Simulation summary

compound & symmetry & case & functional & remark & result \\
\hline
α-cristobalite SiO2(101) with 4.9 single silanols per nm² & - & band of the Si-O stretch of OH bonded to Si (mixed with the motion of the slab's own bonds; the lower in wavenumber of 2 such; 2 modes per cell) at the reacting site before the step O-HfCl3* + O → O-HfOCl2* + Cl (earlier: HfCl4 binds at O-H and loses Cl as HCl), 1.6 nm² cell & PBEsol & such values missed their lab check in r2SCAN+rVV10 & harmonic freq. (intensity-weighted avg.) 903 cm^-1 \\
Al(N(CH3)2)2(hfac) adsorbed on Al/Cu-terminated η2-CuAl(001) (axes b < c < a) & - & hfac: hexafluoroacetylacetonate & RPBE//rev-vdW-DF2 & the same calculation in rev-vdW-DF2 missed its lab check & adsorption energy, with more negative values meaning stronger binding -1.16 eV; energy of formation with respect to Al(s), CH4(g), NH3(g), H2O(g), HF(g) and H2(g) 12.91 eV \\
gaseous W(CO)2 & - & name: dicarbonyltungsten & G0W0@ωB97X-D3(BJ)//ωB97X-D3(BJ) & not checked against measurements & vertical ionization energy from occupied level 1 (counted from the HOMO, degenerate levels as one) 7.2 eV; vertical ionization energy from occupied level 2 (counted from the HOMO, degenerate levels as one) 7.8 eV; vertical ionization energy from occupied level 3 (counted from the HOMO, degenerate levels as one) 7.9 eV; vertical ionization energy from occupied level 4 (counted from the HOMO, degenerate levels as one) 8.1 eV; vertical ionization energy from occupied level 5 (counted from the HOMO, degenerate levels as one) 8.4 eV; vertical ionization energy from occupied level 6 (counted from the HOMO, degenerate levels as one) 13.6 eV \\
clean Pd(111) single-crystal surface & - & ordered monolayer of the phosphonic acid C10H6F17O3P (R-PO(OH)2 → RPO3H* + ½ H2, R = 1H,1H,2H,2H-perfluorodecyl), 2.54 × 10¹⁴ molecules/cm², 1 per cell & rev-vdW-DF2 & this kind of calculation missed its lab check; r2SCAN+rVV10's magnetism here may be an artefact; without spin, though the layer may be magnetic & SAM thickness (uncoated surface's top atom to molecules' top atom, H atoms excluded) 12.0 angstrom \\
SiC (silicon carbide) & P63mc, hexagonal & substitutional Sc on the Si site at the Si-core 30° Shockley partial in the basal plane, 4H polytype, Burgers vector 1/3⟨1-100⟩, line along ⟨11-20⟩, glide plane (0001), core structure: glide set, with its core atoms paired along the line, one defect per 12.3 Å of line & dielectric-dependent r2SCAN hybrid on r2SCAN geometries & the same calculation in r2SCAN missed its lab check in Si & dislocation binding energy of the defect with charge -1, positive if attractive 1.07 eV \\
amorphous oxide of Ga and Zn in the atomic ratio 5:1 & - & O atom (bonded to 3 Ga at 1.83 to 1.90 Å), quenched structure 4, no defects & LAK on r2SCAN geometries & such values missed their lab check; a learned potential made the glass & ¹⁷O quadrupole coupling constant (C_Q) 5.09 MHz \\
rupture of the Si–Br bond of the post-halogen-etch silicon model cluster Si(SiH3)3–Br by HF(aq) & - & extra explicit waters: 3, etchant: 1 M, mechanism: associative & PBE0-D3(BJ)/SMD//B3LYP-D4 & this method missed its lab check; no saddle was found, so a constrained structure stands in for it & Gibbs energy at 25 °C of the second transition state, where the silicon–bromine bond breaks, referenced to infinitely separated reactants 7.2 kJ mol⁻¹ \\
NiGe (nickel germanide) & Pnma, orthorhombic & MnP structure with b < a < c, sheared on the (010) plane in the [100] direction, remaining stresses relaxed to zero & PBEsol & the same calculation in r2SCAN missed its lab check & τ_ideal (true shear stress, first peak) 13.8 GPa \\
homogeneous gas reaction in which MoOCl3 and SiH2Cl2 swap ligands to yield MoH(O)Cl2 and SiHCl3 & - & - & transition-state theory with Eckart tunneling on ωB97M-V//ωB97X-D3(BJ) & not checked against measurements & log10 of the high-pressure-limit rate constant (cm³ molecule⁻¹ s⁻¹) at 100 °C -22.9; log10 of the high-pressure-limit rate constant (cm³ molecule⁻¹ s⁻¹) at 200 °C -21.4; log10 of the high-pressure-limit rate constant (cm³ molecule⁻¹ s⁻¹) at 300 °C -20.4; log10 of the high-pressure-limit rate constant (cm³ molecule⁻¹ s⁻¹) at 400 °C -19.7 \\
bare WC(0001), ending in W & - & etch step CH3Cl(g) → CH3 (on 3 W) + Cl (on 3 W) (CH3Cl breaking its C-Cl bond), 0.88 nm² cell & r2SCAN+rVV10 & not checked against measurements & activation energy from the adsorbed state 0.26 eV; energy of the transition state relative to the isolated reactants -0.47 eV; barrier height for the reverse reaction 3.57 eV \\
gas-phase reaction AlH3(thf) → AlH3 + THF & - & thf: tetrahydrofuran & a collision-limit estimate on ωB97M(2)//PBE0-D3(BJ) & not checked against measurements & upper bound on log10(k∞/s⁻¹) at 200 °C 5.3; upper bound on log10(k∞/s⁻¹) at 300 °C 7.3; upper bound on log10(k∞/s⁻¹) at 400 °C 8.7 \\
rearranged form of hydroxylated tetragonal SrTiO3(001), SrO-ended, with OH that bridge two Sr and lattice OH, after replacing 5.0 OH per nm² by Br & - & reaction OH(surface) + 1/2 Br2(g) → Br(surface) + 1/2 O2(g) + 1/2 H2(g), 1.21 nm² cell & rev-vdW-DF2//r2SCAN+rVV10 & not checked against measurements; a rebuilt layer, which a real surface needn't reach & mean reaction energy between zero coverage and this coverage 1.20 eV \\
bixbyite indium(III) oxide & - & interstitial N atom, overall spin moment 0 μB when the defect charge is +3, 1 μB when it is +2 & r2SCAN & - & generalized coordinate change ΔQ, charge states +3/+2 5.48 amu^½ Å; largest single-atom relaxation between charge states +3 and +2 0.71 angstrom \\
a-InGaZnO (In:Ga:Zn = 4:1:1) & - & O atom (bonded to 4 In; 3.71 Å from the defect) at interstitial H (charge -1; as H on metal; nearest metals In at 1.8 Å, In at 3.1 Å, In at 3.4 Å, In at 3.5 Å and In at 3.5 Å) & r2SCAN & not checked against measurements; a learned potential made the glass; usually not the lowest form at this charge; without the cell's charged background, about 0.2 eV higher per unit of positive charge; with the core hole its sign may differ & initial-state O 1s core-level binding energy shift relative to the O average in the defect-free film 0.07 eV; initial-state chemical shift of the O 1s XPS binding energy from the same atom's defect-free value 0.01 eV \\
P_In defect near the interface between Al2O3 and In-terminated InP(001) & - & InP side of interface 1 (upper cation-terminated (001) face, against Al2O3), 3.0 Å deep, coordinated by 4 P & HSE06 & one site in one model; a metastable level; includes a wider rearrangement of the stack; this method missed its lab check & Fermi level position above the InP VBM where the stable charge state changes between +2 and +1 0.96 eV; thermodynamic transition level (+2/+1), energy below the conduction band edge of InP 0.37 eV; +2/+1 trap level above the valence band edge of amorphous Al2O3 2.70 eV; conduction band minimum of amorphous Al2O3 minus the (+2/+1) charge transition level 2.74 eV \\
amorphous Si3N4 surface bearing 4.3 fluorine atoms and 4.3 NH groups per square nanometer & - & etch step (*N)2(*NH)SiF + HF(g) + HF(g) → (*N)(*NH)SiF2 + *NH + HF(g) (HF breaking the Si-N back bond (to *N), with a second HF as the proton's relay), attack on the 1.80 Å bond of the Si with pre-reaction bonds to F (1.59 Å) and N (1.69, 1.80, 1.84 Å), in a cell of 1.16 nm² & HSE06-D3(BJ)//r2SCAN+rVV10 & r2SCAN+rVV10 missed its lab check on barriers; its edge-sharing tetrahedra may be unusually reactive; one patch of a glass that a learned potential made; one site of one small amorphous model; the surface is metastable, as it has a lower form & activation energy from the adsorbed state 1.43 eV; E(TS) − E(separated reactants) 0.36 eV; reverse barrier from the adsorbed products 1.14 eV \\